Calculated properties

In2SnV3O8 in Cc was studied in PBE+U, where its net spin moment equals 0.0 Bohr magnetons per atom.
CrSSe in P3m1, No. 156 was studied in LDA, where its net spin moment equals 0.7 Bohr magnetons per atom.